First-principles data

| formula | case | method | smallest bonded Cu–Cu distance [Å] | longest Cu-Cu bond distance [Å] | bond length between surface Cu and adsorbate N [Å] |
|---|---|---|---|---|---|
| bare Cu(111) | surface Cu atom (bonded to 9 Cu, and to N of the adsorbate; 0.1 Å above the adsorbate-free surface's top heavy atom) beside intact adsorbed SiH3(NEt2), coverage 1.14 per nm² | r2SCAN+rVV10 | 2.49 | 2.63 | 2.22 |